Calculated properties

Compound & Case & Theory & Remark & Result \\
\hline
CH3CH2CH2C* → CH3CH2CHC* + H* on Al/Rh-terminated RhAl(110) & - & harmonic transition-state theory on optB88-vdW//rev-vdW-DF2 & the same calculation in rev-vdW-DF2 missed its lab check on barriers & lg(k_fwd/s⁻¹) at 200 °C 8.2; lg(k_fwd/s⁻¹) at 300 °C 8.9; lg(k_fwd/s⁻¹) at 400 °C 9.4; base-10 logarithm of the per-site reverse rate constant in s⁻¹ at 300 °C and unit coverages 6.4 \\
the reaction CH2CH* → C2H2* + H* on Mo/N-terminated β-Mo2N(001) & - & harmonic transition-state theory on rev-vdW-DF2 & this method missed its lab check on barriers & lg(k_fwd/s⁻¹) at 200 °C 9.8; lg(k_fwd/s⁻¹) at 300 °C 10.4; lg(k_fwd/s⁻¹) at 400 °C 10.8; base-10 logarithm of the per-site reverse rate constant in s⁻¹ at 300 °C and unit coverages 8.8 \\
cyclo[CCCH2CH2CCCH2CH]_ad → CCH2CH2CCCH2CHC_ad on the (0001) surface of Ru & - & harmonic transition-state theory on optB88-vdW//rev-vdW-DF2 & the same calculation in rev-vdW-DF2 missed its lab check on barriers & lg(k_fwd/s⁻¹) at 200 °C 8.2; lg(k_fwd/s⁻¹) at 300 °C 9.0; lg(k_fwd/s⁻¹) at 400 °C 9.6; log10 k_b(300 °C) in s⁻¹, backward reaction 0.2 \\
I atom transfer from adsorbed SiHI3 to the Si-terminated CoSi2(111) surface, leaving SiHI2* & - & harmonic transition-state theory on optB88-vdW//rev-vdW-DF2 & the same calculation in rev-vdW-DF2 missed its lab check on barriers & lg(k_fwd/s⁻¹) at 200 °C 7.9; lg(k_fwd/s⁻¹) at 300 °C 8.8; lg(k_fwd/s⁻¹) at 400 °C 9.4; base-10 logarithm of the per-site reverse rate constant in s⁻¹ at 300 °C and unit coverages -2.0; log₁₀ of the surface reaction probability per collision from the gas phase at 300 °C -2.0 \\
the reaction AlH3(N(CH3)3)* → AlH3* + N(CH3)3* on Al/Ni-terminated NiAl(110) precovered with 3.7 (Cp) per nm² & 1.64 nm² cell & harmonic transition-state theory on rev-vdW-DF2 & this method missed its lab check on clean surfaces' barriers; only an estimate, as no saddle converged; may be too fast, as any rise to the separated fragments isn't counted & lg(k_fwd/s⁻¹) at 200 °C 6.5; lg(k_fwd/s⁻¹) at 300 °C 7.7; lg(k_fwd/s⁻¹) at 400 °C 8.5; log10 of the unblocked reaction probability per gas-surface encounter at 300 °C (no blocking by the layer) -2.2 \\
surface reaction MoF5(ads) + BH2(ads) → MoF4(ads) + BH2F(ads) on Mo(110) & - & harmonic transition-state theory on optB88-vdW//rev-vdW-DF2 & the same calculation in rev-vdW-DF2 missed its lab check on barriers; the saddle is only one stage's, and another may be higher; DFT didn't follow the whole path & base-10 logarithm of the per-site forward rate constant in s⁻¹ at 200 °C and unit coverages 4.2; base-10 logarithm of the per-site forward rate constant in s⁻¹ at 300 °C and unit coverages 5.7; base-10 logarithm of the per-site forward rate constant in s⁻¹ at 400 °C and unit coverages 6.7; base-10 logarithm of the per-site reverse rate constant in s⁻¹ at 300 °C and unit coverages 3.3 \\
CF3C(O)CO* fragmentation step giving CF3CO* + CO* on an Rh(211) slab & - & harmonic transition-state theory on rev-vdW-DF2 & this method missed its lab check on barriers & lg(k_fwd/s⁻¹) at 200 °C 8.7; lg(k_fwd/s⁻¹) at 300 °C 9.5; lg(k_fwd/s⁻¹) at 400 °C 10.0; base-10 logarithm of the per-site reverse rate constant in s⁻¹ at 300 °C and unit coverages -1.3 \\
reaction Ru(cyclo[C(CHCH3)CHCHCHCH])(EtCp)* → Ru(EtCp)* + cyclo[C(CHCH3)CHCHCHCH]* on Al-terminated RuAl(100) & - & harmonic transition-state theory on optB88-vdW//rev-vdW-DF2 & the same calculation in rev-vdW-DF2 missed its lab check on barriers; a bond is so stretched that an adsorbate may be little more than its pieces & lg(k_fwd/s⁻¹) at 200 °C 11.7; lg(k_fwd/s⁻¹) at 300 °C 11.9; lg(k_fwd/s⁻¹) at 400 °C 12.0 \\
loss of I from Al(CH3CH(CH2)CH3)2I* to form Al(CH3CH(CH2)CH3)2* + I* on the Al-terminated (110) facet of γ-phase TiAl & - & harmonic transition-state theory on r2SCAN+rVV10//rev-vdW-DF2 & the same calculation in rev-vdW-DF2 missed its lab check on barriers; only an estimate, as no saddle converged; the slab's lower magnetic state isn't used & lg(k_fwd/s⁻¹) at 200 °C 11.8; lg(k_fwd/s⁻¹) at 300 °C 12.0; lg(k_fwd/s⁻¹) at 400 °C 12.1; base-10 logarithm of the per-site reverse rate constant in s⁻¹ at 300 °C and unit coverages 11.0; log₁₀ of the surface reaction probability per collision from the gas phase at 300 °C 0.0 \\
splitting of surface-bound AlO into adsorbed aluminum and oxygen atoms on W(110) & - & harmonic transition-state theory on r2SCAN+rVV10//rev-vdW-DF2 & the same calculation in rev-vdW-DF2 missed its lab check on barriers & lg(k_fwd/s⁻¹) at 200 °C 11.6; lg(k_fwd/s⁻¹) at 300 °C 11.8; lg(k_fwd/s⁻¹) at 400 °C 11.9; base-10 logarithm of the per-site reverse rate constant in s⁻¹ at 300 °C and unit coverages 7.5 \\
decomposition CH3CH2CH* → CH3CH2C* + H* over Si-terminated PtSi(011), indexed with b < a < c & - & harmonic transition-state theory on rev-vdW-DF2 & this method missed its lab check on barriers & lg(k_fwd/s⁻¹) at 200 °C -2.1; lg(k_fwd/s⁻¹) at 300 °C 0.6; lg(k_fwd/s⁻¹) at 400 °C 2.5 \\
Cl atom transfer from adsorbed Al(CH3)2ClI to the Al-terminated Al3Ta(110) surface, leaving Al(CH3)2I* & - & harmonic transition-state theory on optB88-vdW//rev-vdW-DF2 & the same calculation in rev-vdW-DF2 missed its lab check on barriers; an earlier saddle may be higher & lg(k_fwd/s⁻¹) at 200 °C 6.8; lg(k_fwd/s⁻¹) at 300 °C 7.8; lg(k_fwd/s⁻¹) at 400 °C 8.6; base-10 logarithm of the per-site reverse rate constant in s⁻¹ at 300 °C and unit coverages 7.9 \\
MoF5* + Si* → MoF4* + SiF* on Si-terminated tetragonal MoSi2(112) & - & harmonic transition-state theory on RPBE//rev-vdW-DF2 & further bonds break past the saddle & base-10 logarithm of the per-site forward rate constant in s⁻¹ at 200 °C and unit coverages 6.4; base-10 logarithm of the per-site forward rate constant in s⁻¹ at 300 °C and unit coverages 7.6; base-10 logarithm of the per-site forward rate constant in s⁻¹ at 400 °C and unit coverages 8.5 \\
the reaction CH2NCH* → CH2NC* + H* on Cu(111) & - & harmonic transition-state theory on RPBE//rev-vdW-DF2 & - & lg(k_fwd/s⁻¹) at 200 °C 8.1; lg(k_fwd/s⁻¹) at 300 °C 9.2; lg(k_fwd/s⁻¹) at 400 °C 10.0; base-10 logarithm of the per-site reverse rate constant in s⁻¹ at 300 °C and unit coverages 6.1 \\
reaction cyclo[CCHCHCHCH]* → CHCHCHCHC* on Si-terminated C54-TiSi2(111) & - & harmonic transition-state theory on RPBE//rev-vdW-DF2 & the surface itself rearranges & lg(k_fwd/s⁻¹) at 200 °C -0.4; lg(k_fwd/s⁻¹) at 300 °C 2.1; lg(k_fwd/s⁻¹) at 400 °C 3.8; log10 k_b(300 °C) in s⁻¹, backward reaction -1.9 \\
the reaction CHNH* → CH* + NH* on N/Ti-terminated TiN(100) & - & harmonic transition-state theory on RPBE//rev-vdW-DF2 & - & lg(k_fwd/s⁻¹) at 200 °C -5.9; lg(k_fwd/s⁻¹) at 300 °C -2.6; lg(k_fwd/s⁻¹) at 400 °C -0.3; base-10 logarithm of the per-site reverse rate constant in s⁻¹ at 300 °C and unit coverages 6.7 \\
reaction Co(acac)2* → Co(acac)* + acac* on Al/Co-terminated CoAl(110) precovered with 5.0 CH3 per nm² & 1.6 nm² cell, acac: acetylacetonate & harmonic transition-state theory on rev-vdW-DF2 & this method missed its lab check on clean surfaces' barriers; the layer rearranges into a higher form than its reference, and a lower one may exist; getting through the layer probably has a higher barrier; only an estimate, as no saddle converged; may be too fast, as any rise to the separated fragments isn't counted & lg(k_fwd/s⁻¹) at 200 °C 7.8; lg(k_fwd/s⁻¹) at 300 °C 8.5; lg(k_fwd/s⁻¹) at 400 °C 9.0; log10 of the unblocked reaction probability per gas-surface encounter at 300 °C (no blocking by the layer) -1.5 \\
formation of Al(N(CH3)2)3Cl* and TiCl3* from Al(N(CH3)2)3* and TiCl4* on the Al termination of Al3Ti(110) & - & harmonic transition-state theory on optB88-vdW//rev-vdW-DF2 & the same calculation in rev-vdW-DF2 missed its lab check on barriers & base-10 logarithm of the per-site forward rate constant in s⁻¹ at 200 °C and unit coverages 0.9; base-10 logarithm of the per-site forward rate constant in s⁻¹ at 300 °C and unit coverages 3.1; base-10 logarithm of the per-site forward rate constant in s⁻¹ at 400 °C and unit coverages 4.7; base-10 logarithm of the per-site reverse rate constant in s⁻¹ at 300 °C and unit coverages 7.8 \\
reaction iPr-amd* → CH3CH(CH3)NC(CH3)NC(CH3)CH3* + H* on Ni-terminated δ-Ni2Si(100) (axes b < a < c) & iPr-amd: N,N'-diisopropylacetamidinate & harmonic transition-state theory on RPBE//rev-vdW-DF2 & - & lg(k_fwd/s⁻¹) at 200 °C 5.0; lg(k_fwd/s⁻¹) at 300 °C 6.5; lg(k_fwd/s⁻¹) at 400 °C 7.5; base-10 logarithm of the per-site reverse rate constant in s⁻¹ at 300 °C and unit coverages 6.1 \\
the reaction Ta(CH3)(NH)Cl2* → Ta(CH3)NCl2* + H* on N-terminated ε-TaN(10-11) & - & harmonic transition-state theory on r2SCAN+rVV10//rev-vdW-DF2 & the same calculation in rev-vdW-DF2 missed its lab check on barriers; the barrier may be far too high, as the path may not begin at the reactant's lowest pose & lg(k_fwd/s⁻¹) at 200 °C 4.4; lg(k_fwd/s⁻¹) at 300 °C 6.1; lg(k_fwd/s⁻¹) at 400 °C 7.4; base-10 logarithm of the per-site reverse rate constant in s⁻¹ at 300 °C and unit coverages -2.1 \\
the reaction Hhfac* → hfac* + H* on Ir(211) & Hhfac: hexafluoroacetylacetone (enol), hfac: hexafluoroacetylacetonate & harmonic transition-state theory on RPBE//rev-vdW-DF2 & - & lg(k_fwd/s⁻¹) at 200 °C 3.4; lg(k_fwd/s⁻¹) at 300 °C 5.1; lg(k_fwd/s⁻¹) at 400 °C 6.3; base-10 logarithm of the per-site reverse rate constant in s⁻¹ at 300 °C and unit coverages -1.2; log₁₀ of the surface reaction probability per collision from the gas phase at 300 °C -7.6 \\
reaction Al(C2H5)2(Cp)* → Al(C2H5)2* + (Cp)* on Al/Sc-terminated Al3Sc(111) & - & harmonic transition-state theory on RPBE//rev-vdW-DF2 & the reactant is unbound in this method, so this means little & lg(k_fwd/s⁻¹) at 200 °C 13.0; lg(k_fwd/s⁻¹) at 300 °C 13.1; lg(k_fwd/s⁻¹) at 400 °C 13.1 \\
the reaction CH2C(CH2)O* → CH2C(CH)O* + H* on Pt(111) & - & harmonic transition-state theory on optB88-vdW//rev-vdW-DF2 & the same calculation in rev-vdW-DF2 missed its lab check on barriers & lg(k_fwd/s⁻¹) at 200 °C 3.6; lg(k_fwd/s⁻¹) at 300 °C 5.4; lg(k_fwd/s⁻¹) at 400 °C 6.6; base-10 logarithm of the per-site reverse rate constant in s⁻¹ at 300 °C and unit coverages 7.0 \\
SiBrCl3(ads) → SiBrCl2(ads) + Cl(ads) on TiSi(210) (Si termination, b < c < a setting) & - & harmonic transition-state theory on r2SCAN+rVV10//rev-vdW-DF2 & the same calculation in rev-vdW-DF2 missed its lab check on barriers & lg(k_fwd/s⁻¹) at 200 °C 7.6; lg(k_fwd/s⁻¹) at 300 °C 8.4; lg(k_fwd/s⁻¹) at 400 °C 9.0; base-10 logarithm of the per-site reverse rate constant in s⁻¹ at 300 °C and unit coverages -6.2; log₁₀ of the surface reaction probability per collision from the gas phase at 300 °C -2.6 \\
HCHO* → CH2* + O* on Al/Ir-terminated IrAl(110) & - & harmonic transition-state theory on rev-vdW-DF2 & this method missed its lab check on barriers & lg(k_fwd/s⁻¹) at 200 °C 8.7; lg(k_fwd/s⁻¹) at 300 °C 9.5; lg(k_fwd/s⁻¹) at 400 °C 10.1; base-10 logarithm of the per-site reverse rate constant in s⁻¹ at 300 °C and unit coverages 5.5; log₁₀ of the surface reaction probability per collision from the gas phase at 300 °C 0.0 \\
surface reaction RhF6(ads) + H(ads) → RhF5(ads) + HF(ads) on the Si-terminated (011) surface of MnP-type RhSi (lattice parameters b < a < c) & - & harmonic transition-state theory on r2SCAN+rVV10//rev-vdW-DF2 & the same calculation in rev-vdW-DF2 missed its lab check on barriers; only an estimate, as no saddle converged; further bonds break past the saddle & base-10 logarithm of the per-site forward rate constant in s⁻¹ at 200 °C and unit coverages 2.0; base-10 logarithm of the per-site forward rate constant in s⁻¹ at 300 °C and unit coverages 4.0; base-10 logarithm of the per-site forward rate constant in s⁻¹ at 400 °C and unit coverages 5.4; base-10 logarithm of the per-site reverse rate constant in s⁻¹ at 300 °C and unit coverages -7.9 \\